DFT results

Crystal; Symmetry; System; Method; Result
hexagonal Ba2RhZn; P63/mmc, hexagonal; -; vdW-DF-cx; mean atomic volume 34 Å³/atom
cubic CsBiF6; Fm-3m, cubic; -; r2SCAN+rVV10; magnetic moment 0.0 μ_B/atom
Sr3Pd2Bi3; Cmcm; neutral Bi vacancy; DFT (r2SCAN); ΔM_tot per vacancy 0.00 μ_B
(110) tetragonal Ag2BeSnS4 surface; I-4, tetragonal; -; r2SCAN+rVV10; γ_surf 0.8 J/m²